| formula | symmetry | method | remark | formation energy per atom [eV/atom] |
|---|---|---|---|---|
| ScZrIn | I4mm | MACE-MPA-0 (machine-learned potential) | doubtful: it relaxed to a cell whose proportions differ from the given one's by over 8% | -0.28 |
| CuAuAl2Se4 | I-4 | WC | doubtful: it includes the strain energy of another functional's geometry | -0.53 |
| Sc4Si3GeO14 | R-3m | OFR2 | doubtful: it includes the strain energy of another functional's geometry | -3.05 |
| Ge4Si9C | Cm | BEEF-vdW | doubtful: it includes the strain energy of another functional's geometry | 0.13 |
| RuIr3 | R-3m | SevenNet-0 (machine-learned potential) | - | 0.01 |
| SrFeB | P4/nmm | PET-OMat-S (machine-learned potential) | - | -0.17 |
| Nb3WMo2 | Cm | optB88-vdW | doubtful: it includes the strain energy of another functional's geometry | -0.09 |
| Sc3P | Pnma | SCAN+rVV10 | doubtful: it includes the strain energy of another functional's geometry | -0.91 |